Calculated properties

Compound  Symmetry  System  Functional  Remark  Result
Fe grown pseudomorphically on Os(0001)  -  1 monolayer  r2SCAN+rVV10  -  work function 4.68 eV; minimum first-layer–substrate Os distance 2.55 Å; mean Bader charge per first-layer atom 0.21 e; surface-layer spin moment per atom, magnitude, from Hirshfeld analysis 3.05 μB; d-band centre of the outermost atomic layer, referenced to the Fermi energy -1.41 eV
platinum  Fm-3m, no. 225  free-standing 0.93 nm diameter [111] nanowire, 31 atoms per repeat  r2SCAN on rescaled PBEsol geometries  this method missed its lab check on elements' work functions  work function 5.36 eV
Mo grown pseudomorphically on Zn(0001)  -  2 monolayers  r2SCAN+rVV10  -  work function 5.59 eV; minimum first-layer–substrate Zn distance 2.81 Å; mean Bader charge per first-layer atom 0.08 e; surface-layer spin moment per atom, magnitude, from Hirshfeld analysis 0.00 μB; d-band centre of the outermost atomic layer, referenced to the Fermi energy -0.07 eV
H/Ir(211) adlayer system with atomic H  -  1.09 nm² cell  rev-vdW-DF2  -  work function of the adsorbate-covered surface at 11.0 per nm² 5.55 eV; average Bader charge per adsorbate at a coverage of 11.0 nm⁻² -0.11 e; work function of the adsorbate-covered surface at 12.8 per nm² 5.50 eV; average Bader charge per adsorbate at a coverage of 12.8 nm⁻² -0.11 e; work function of the adsorbate-covered surface at 14.6 per nm² 5.39 eV; average Bader charge per adsorbate at a coverage of 14.6 nm⁻² -0.11 e